| formula | symmetry | functional | result |
|---|---|---|---|
| YAgZn17 | R3m | r²SCAN | mean Bader atomic volume of yttrium 16.0 Å³; mean Bader atomic volume of silver 20.9 Å³; mean Bader atomic volume of zinc 15.1 Å³ |
| C30H25BBr3N6Tl | R3 | r2SCAN+rVV10 | mean Bader atomic volume of thallium 33.8 Å³; mean Bader atomic volume of boron 1.8 Å³; mean Bader atomic volume of carbon 10.7 Å³; mean Bader atomic volume of nitrogen 12.3 Å³; mean Bader atomic volume of hydrogen 6.8 Å³; mean Bader atomic volume of bromine 35.9 Å³ |